Task: estimate the r²SCAN+rVV10 result for one CO molecule in densified non-crystalline SiO2 (at one cell's bottleneck, in a ring of 9 Si and 9 O atoms, centred 2.12 Å from the nearest atom of the undisturbed glass, closest contact C to O 2.38 Å) (remark: not checked against measurements; the glass is a bond-switching model).
Answer: barrier to permeation (highest point of the easiest path through the glass, relative to the free gas) 1.91 eV, barrier to diffusion (highest point of the easiest path through the glass, relative to the lowest site) 1.93 eV and zero-point correction to the barrier to permeation 0.07 eV